DFT results

AcHAt₂ (R3m, #160) | r2SCAN shifted to the HSE06 gap+SOC | ordinary index no at 589 nm (E ⊥ c): 2.47 | c-axis refractive index at 589 nm: 2.50